{"compound": "rhombohedral MgRhF6", "space_group": "R-3, #148", "system": "Bi dopant on a Rh site, substitution level 1/4", "method": "HSE06 hybrid DFT", "remark": "doubtful", "calculated energy gap between occupied and unoccupied states [eV]": 1.429, "net spin magnetic moment per cell [Bohr magnetons]": 2}
{"compound": "Ga3NAsSb", "space_group": "Imm2", "system": "(100) surface, 7.5 Å film", "method": "r²SCAN+SOC", "calculated band-gap energy [eV]": 0.0}
{"compound": "triclinic Co3RhAs4P4", "space_group": "P1, #1", "method": "HSE06 hybrid DFT", "formation energy from the elements [eV/atom]": -0.5}
{"compound": "Ca2RuZn6", "space_group": "P-3m1", "system": "(0001) surface, 11.6 Å film", "method": "DFT-LDA", "workfunction [eV]": 3.5}
{"compound": "orthorhombic Mg3CdSn2O8", "space_group": "Imm2, #44", "system": "neutral Cd on the Mg site (6-fold site), 28 atoms per supercell", "method": "TASK", "calculated widest DOS gap near the Fermi level EF [eV]": 2.918, "calculated energy gap between occupied and unoccupied states [eV]": 2.918}
{"compound": "rhombohedral Sc4HfN4", "space_group": "R-3m, #166", "method": "MACE-MPA-0 (machine-learned potential)", "stiffness matrix element C44 [GPa]": 73.61, "Poisson's ratio (Voigt–Reuss–Hill average)": 0.242, "polycrystalline P-wave velocity [km/s]": 7.258, "polycrystalline transverse sound velocity [km/s]": 4.236, "ΘD (elastic) [K]": 594.0}
{"compound": "tetragonal RaZnPF", "space_group": "P4/nmm, #129", "method": "PET-MAD-S 1.6 (machine-learned potential)", "formation energy from the elements [eV/atom]": -2.0}
{"compound": "orthorhombic Ba2ZnBi2", "space_group": "Ibam, #72", "method": "HISS", "calculated smallest valence-to-conduction band gap at the same k-point [eV]": 0.960}
{"compound": "rhombohedral Ir3Al4", "space_group": "R-3m, #166", "method": "DFT-LDA", "remark": "doubtful: it includes the strain energy of another functional's geometry", "formation energy from the elements [eV/atom]": -0.8}
{"compound": "YScMn2CSi2", "space_group": "Cm", "system": "(010) surface, 7.4 Å film", "method": "r2SCAN meta-GGA", "average distance from each atom to its closest neighbor [Å]": 2.143, "separation of the film's two opposite outermost atomic planes [Å]": 5.771, "minimum distance between any two atoms [Å]": 1.823}
{"compound": "tetragonal HfNbAu", "space_group": "P4/nmm, #129", "system": "neutral Hf on the Au site, vs. pure elements, 24 atoms/cell", "method": "r2SCAN meta-GGA", "E_f [eV]": 2.0}
{"compound": "monoclinic NbFeS5", "space_group": "P2_1/m, #11", "system": "2D form, layer number N = 1", "method": "HSEsol", "remark": "doubtful: this k-mesh is coarse for a metal", "workfunction [eV]": 5.1}
{"compound": "Ru2Ir2Co", "space_group": "R3m", "method": "DFT (PBEsol)", "B0 [GPa]": 329}
{"compound": "orthorhombic CsRbMgSn", "space_group": "Amm2, #38", "system": "neutral Mg vacancy, 32 atoms per supercell", "method": "DFT (PBEsol)", "remark": "doubtful", "net spin magnetic moment per cell [Bohr magnetons]": 0.499, "largest local magnetic moment (spin contribution) [Bohr magnetons]": 0.134}
{"compound": "monoclinic WHfTe3S", "space_group": "Cm, #8", "method": "r²SCAN+rVV10", "D(E) averaged from about 0.4 eV below to about 0.4 eV above EF [states/eV per atom]": 0.549, "Hill-averaged shear modulus GH [GPa]": 18.96, "Hill-averaged Young's modulus [GPa]": 47.54, "Poisson's ratio (Voigt–Reuss–Hill average)": 0.254}
{"compound": "orthorhombic dimagnesium silicide (Mg2Si)", "space_group": "Pnma, #62", "system": "Cu dopant on a Mg site (12-fold site), substitution level 1/16", "method": "HSE06 hybrid DFT", "D(E) averaged from about 0.4 eV below to about 0.4 eV above EF [states/eV per atom]": 0.189}
{"compound": "gamma-dimagnesium silicate", "method": "PBEsol+SOC", "calculated widest DOS gap near the Fermi level EF [eV]": 5.006, "calculated energy gap between occupied and unoccupied states [eV]": 5.006, "experiment": "Mg2SiO4 (forsterite, Pnma): band gap = 8.4 eV (single crystal)"}
{"compound": "monoclinic MnPtSe4", "space_group": "C2/m, #12", "method": "PBEsol+SOC", "remark": "not the ground state", "magnetic moment [Bohr magnetons per atom]": 0.5}
{"compound": "orthorhombic SrIn2Bi (001)", "space_group": "Pmmn, #59", "system": "15.2 Å thick film", "method": "rev-vdW-DF2", "D(E) averaged from about 0.2 eV below to about 0.2 eV above EF [states/eV per atom]": 0.420}
{"compound": "cubic MnRhNiGa (110)", "space_group": "F-43m, #216", "system": "4.2 Å thick film", "method": "HSE06 hybrid DFT", "remark": "doubtful: it includes the strain energy of another functional's geometry", "surface energy [J/m^2]": 1.7}
{"compound": "monoclinic Ti2TaW2Mo4 (100)", "space_group": "C2/m, #12", "system": "19.1 Å thick film", "method": "DFT-LDA", "remark": "doubtful: it includes the strain energy of another functional's geometry", "surface energy [J/m^2]": 3.6}
{"compound": "β-dialuminium titanium pentaoxide", "space_group": "Cmcm, #63", "system": "Ni dopant on an Al site, with 12.5% nickel", "method": "HSE06 hybrid DFT", "remark": "doubtful", "calculated widest DOS gap near the Fermi level EF [eV]": 2.780}
{"compound": "hexagonal Mg4Pd2GaAl", "space_group": "P-6m2, #187", "system": "Au dopant on a Pd site (next to 3 Al and 8 Mg), substitution level 1/8", "method": "SevenNet-0 (machine-learned potential)", "substitution energy [eV]": 0.4}
{"compound": "orthorhombic LuCuCoAsP", "space_group": "C222_1, #20", "method": "PBEsol+DMFT", "max. long-lived d moment (PM state) [Bohr magnetons]": 0.121, "max. d-shell μ_inst [Bohr magnetons]": 1.337, "quasiparticle mass enhancement factor m*/mb": 1.201}